Compound & Space group & Case & Method & Result \\
\hline
Cs2RbAl2AsSe3 & Pnma, no. 62 & - & r²SCAN+rVV10 & volume 33.0 Å³ per atom \\
GeSbSe2Br & R-3m, no. 166 & - & hybrid DFT (HSE06) & calculated least direct gap 0.94 eV \\
Zn(OH)Cl & Pbca, no. 61 & - & DFT (r2SCAN) & magnetic moment 0.00 μB per atom \\
Ti4C3 & Pm-3m, no. 221 & - & DFT (r2SCAN) & formation energy -0.82 eV per atom \\
Zn7BeTeSe7 & P3m1, no. 156 & - & the study of doping limits (r²SCAN, against HSE06's band edges) & p-type doping limit above the valence-band top -1.01 eV; n-type doping limit below the conduction-band bottom 0.37 eV \\
Mg4CdTeSe4 & Imm2, no. 44 & - & hybrid DFT (HSE06) & calculated band gap 2.34 eV \\
KNaLa2TiVO8 & P4mm & - & DFT (r2SCAN) & calculated band gap 0.62 eV \\
Nd7B8C8TeSeS3 & P1 & - & r²SCAN+rVV10 & formation energy -1.01 eV per atom \\
YPt3Cu6Au3 & Imm2 & (001) surface & DFT (r2SCAN) & surface energy 1.37 J/m² \\
magnesium sulfide & Cm, no. 8 & - & DFT (r2SCAN) & shear modulus 50 GPa; Young's modulus 122 GPa \\
Ge2TeSe & R3m & - & DFT (r2SCAN) & density 5.31 g/cm³; energy above competing phases 18 meV/atom; cohesive energy 3.27 eV/atom \\
V4SiC3 & P63/mmc, no. 194 & - & DFT (r2SCAN) & bulk modulus 253 GPa \\
Mg4Zn7O11 & Cc, no. 9 & (010) face & DFT (r2SCAN) & ionization energy 5.72 eV \\
Rh2SnAs & P21, no. 4 & (001) face & r²SCAN+rVV10 & surface energy 0.93 J/m² \\
KRhGeSeS3 & R-3 & (0001) surface & DFT (r2SCAN) & ionization energy 4.86 eV \\
thallium(I) arsenate & Pmn21, no. 31 & - & hybrid DFT (HSE06) & calculated least direct gap 3.88 eV; calculated band gap with spin-orbit coupling 3.23 eV; density 6.92 g/cm³; energy above competing phases 44 meV/atom \\